DFT results

Calculations on Au2Ba3Zn2 (space group #71) with r²SCAN yield a width of hyperbolic range of 0.00 eV and a mean interband ε2 from 800 to 2500 nm of 33. With r²SCAN, we obtain for CoN3Sr3 (space group #176) a shear modulus of 36.8 GPa, a Young's modulus of 92.3 GPa, a Poisson ratio of 0.25, a density of 4.56 g/cm³, a hydrostatic bulk modulus of 60.7 GPa and a universal anisotropy index of 0.14. Calculations on Sc2PdAl (space group Fm-3m) with r²SCAN yield a nearest neighbours (Sc–Al) of 2.90 Å and a nearest neighbours (Sc–Pd) of 2.90 Å. With r²SCAN, we obtain for Sr3Pt8In (space group R3m) a states at Fermi level with spin-orbit coupling of 0.39 per eV per atom. Calculations on HfTi2Bi (space group P4/mmm) with r²SCAN yield an electrons per atom (filled shells, Hf 5d) of 3.2, a band centre from the Fermi level (filled shells, Hf 5d) of -1.21 eV, an electrons per atom (filled shells, Ti 3d) of 2.9, a band centre from the Fermi level (filled shells, Ti 3d) of -1.12 eV, an electrons per atom (filled shells, Bi 6s) of 1.6 and a band centre from the Fermi level (filled shells, Bi 6s) of -11.76 eV. Calculations on IrNi2Pt (space group #123) with r²SCAN yield a formation energy of 0.0 eV per atom. With r2SCAN+rVV10, we obtain for Rb2NaTl3Cl6 (space group C2/m) an electrons per atom (filled shells, Rb 4p) of 6.0, a band centre from the valence band top (filled shells, Rb 4p) of -9.05 eV, an electrons per atom (filled shells, Tl 6s) of 1.9, a band centre from the valence band top (filled shells, Tl 6s) of -2.98 eV, an electrons per atom (filled shells, Tl 6p) of 0.8 and an electrons per atom (filled shells, Cl 3p) of 5.6. Calculations on AlSi2Yb2 (space group #127) with r²SCAN yield a resistivity times mean free path along worst axis of 19.1 ×10⁻¹⁶ Ω m².